First-principles data

| Compound | System | Method | Remark | Result |
|---|---|---|---|---|
| freestanding ZrO2 membrane with (110) faces and 8 cation layers, derived from the polar oIII polymorph (Pca2_1) | polar axis c, with 4 H2O taken up on each face per 37 Å² cell | r2SCAN on r2SCAN+rVV10 geometries | not checked against measurements | total energy referenced to the bulk monoclinic (P21/c) crystal and isolated H2O molecules at T = 0 K -140.9 meV per cation; ΔE_bulk of the parent phase relative to the m-phase (P21/c) 50.0 meV per cation |
| free-standing (100) slab of tetragonal (P42/nmc) HfO2 with 8 cation layers | indexed on a 3.6 × 3.6 × 5.2 Å cell, with 5 H2O taken up on each face per 37 Å² cell | one-shot HSE06 on r2SCAN+rVV10 orbitals and geometries | not checked against measurements; it may have no barrier to the lower form; only metastable | total energy referenced to the bulk monoclinic (P21/c) crystal and isolated H2O molecules at T = 0 K -27.2 meV per cation |
| freestanding (110)-oriented monoclinic Hf0.5Zr0.5O2 (P21/c) thin film with a thickness of 8 cation layers | Hf and Zr in alternate planes, with 2 H2O taken up on each face per 38 Å² cell | one-shot HSE06 on r2SCAN+rVV10 orbitals and geometries | not checked against measurements | total energy referenced to the bulk monoclinic (P21/c) crystal and isolated H2O molecules at T = 0 K 52.6 meV per cation; ΔE_bulk of the parent phase relative to the m-phase (P21/c) 0.1 meV per cation |